DFT results

We ran mBEEF on SnHfO3 (space group P21/m) and found that its volume is 14.3 Å³/atom.
When MgAg2ZrSe4 (space group I-42m) is calculated with DFT-HSE06, the formation enthalpy is -0.92 eV per atom.